First-principles data

- C₇H₆CuIN₄ (P1̄): r²SCAN + SOC magnitude of the valence-band spin splitting 0.00 meV, k-linear spin-splitting coefficient of the valence band 0.00 eV Å, conduction-band spin splitting 0.00 meV, k-linear conduction-band spin-splitting coefficient 0.00 eV Å
- La₃BiO₄Cl₄ (Amm2): r²SCAN + SOC magnitude of the valence-band spin splitting 7 meV, k-linear spin-splitting coefficient of the valence band 0.11 eV Å, conduction-band spin splitting 450 meV, k-linear conduction-band spin-splitting coefficient 1.2 eV Å
- Ra₂CdMoO₆ (Fm3̄m): r²SCAN + SOC magnitude of the valence-band spin splitting 0.00 meV, k-linear spin-splitting coefficient of the valence band 0.00 eV Å, conduction-band spin splitting 0.00 meV, k-linear conduction-band spin-splitting coefficient 0.00 eV Å
- Ca₄GeP₄ (P4₂/nmc): r²SCAN + SOC magnitude of the valence-band spin splitting 0.00 meV, k-linear spin-splitting coefficient of the valence band 0.00 eV Å, conduction-band spin splitting 0.00 meV, k-linear conduction-band spin-splitting coefficient 0.00 eV Å
- AuCl (I41/amd): r²SCAN + SOC magnitude of the valence-band spin splitting 0.00 meV, k-linear spin-splitting coefficient of the valence band 0.00 eV Å, conduction-band spin splitting 0.00 meV, k-linear conduction-band spin-splitting coefficient 0.00 eV Å
- Al₂SnO₅ (Cmcm): r²SCAN + SOC magnitude of the valence-band spin splitting 0.00 meV, k-linear spin-splitting coefficient of the valence band 0.00 eV Å, conduction-band spin splitting 0.00 meV, k-linear conduction-band spin-splitting coefficient 0.00 eV Å
- C₁₉H₁₄O₃ (P1̄): r²SCAN + SOC magnitude of the valence-band spin splitting 0.00 meV, k-linear spin-splitting coefficient of the valence band 0.00 eV Å, conduction-band spin splitting 0.00 meV, k-linear conduction-band spin-splitting coefficient 0.00 eV Å
- CuAl5Se8 (C2): r²SCAN + SOC magnitude of the valence-band spin splitting 0.00 meV, k-linear spin-splitting coefficient of the valence band 0.07 eV Å, conduction-band spin splitting 0.00 meV, k-linear conduction-band spin-splitting coefficient 0.10 eV Å